PBEsol run on SnC (space group P63mc, #186) finished: average volume per atom = 16 Å³/atom
EAM (force field) run on NiCu4 (space group P42/m) finished: c44 = 87.44 GPa, polycrystalline Poisson's ratio ν (Hill average) = 0.311, polycrystalline longitudinal sound velocity = 4.875 km s⁻¹, vt (polycrystal) = 2.553 km s⁻¹, θD^el = 375.0 K
LDA run on YIr2In (space group P63/mmc, #194), +4.5% uniaxial strain along [1-100] (remark: doubtful: the average over energy may be far from the value at the Fermi level itself, and can even change the other way) finished: electronic density of states near the Fermi level (within about 0.2 eV) = 1.094 states/eV per atom
r2SCAN+D3(BJ) run on C2H4N2S2 (space group P21/c) finished: lowest ω_opt(Γ) (< 0 if imaginary) = 50.00 cm⁻¹
PBEsol run on gamma-MoC, +1.5% biaxial strain in the (0001) plane, other dimensions held finished: electronic density of states near the Fermi level (within about 0.2 eV) = 0.220 states/eV per atom, ⟨vF⟩ = 5.573 10⁵ m/s, energy relative to the unstrained structure = 12.08 meV/atom, average in-plane stress (tensile positive) = 12.16 GPa
HSE06+D3 run on BiGaO3 (space group P4mm, #99) finished: theoretical E_gap = 3.0 eV
HSE06 run on anti-K2NiF4-type Ca4As2O (remark: doubtful: it includes the strain energy of another functional's geometry) finished: heat of formation = -1.8 eV atom⁻¹
optB88-vdW run on LaFeSi3 (space group I4mm) (remark: doubtful: it includes the strain energy of another functional's geometry) finished: heat of formation = -0.5 eV atom⁻¹
r2SCAN+rVV10 run on SnPtS4 (space group P-3m1, #164) finished: effective mass of electrons = 0.54 m_0
r2SCAN run on Mg3CdSn2Se6 (space group P4mm, #99) finished: electronic density of states near the Fermi level (within about 0.4 eV) = 0.075 states/eV per atom
LDA run on NaAuTe2 (space group C2/m, #12) finished: theoretical E_gap = 0.0 eV
TASK run on Hg2ZnSeTe2 (space group P3m1, #156), at 6 GPa finished: median optical excitation energy = 4.308 eV